When CmH<sub>2</sub>I in R-3m, No. 166 is calculated with r2SCAN+rVV10, the Cm 6d PDOS per atom integrated over occupied states is 2.1, the Cm 5f PDOS per atom integrated over occupied states is 7.1, the occupied Cm 5f band center relative to the VBM is -2.79 eV, the number of electrons in occupied 1s states per H atom is 1.1, the occupied H 1s band center relative to the valence band maximum is -3.38 eV and the number of electrons in occupied 5p states per I atom is 5.1.

We ran r2SCAN meta-GGA on Pd<sub>7</sub>Cu<sub>4</sub>Sn in P-3m1, No. 164 and found that its number of electrons in occupied 4d states per Pd atom is 9.4, its centroid of the occupied Pd 4d PDOS (E<sub>F</sub> = 0) is -2.73 eV, its number of electrons in occupied 3d states per Cu atom is 9.8, its centroid of the occupied Cu 3d PDOS (E<sub>F</sub> = 0) is -2.24 eV, its number of electrons in occupied 5s states per Sn atom is 1.3 and its centroid of the occupied Sn 5s PDOS (E<sub>F</sub> = 0) is -8.48 eV.

We ran r2SCAN meta-GGA on triclinic BiTaO<sub>4</sub> and found that its number of electrons in occupied 2p states per O atom is 4.9 and its occupied O 2p band center relative to the valence band maximum is -2.74 eV.

We ran r2SCAN meta-GGA on Ba4Ir3NbO12 in R-3m and found that its number of electrons in occupied 2p states per O atom is 5.0 and its occupied O 2p band center relative to the valence band maximum is -4.17 eV.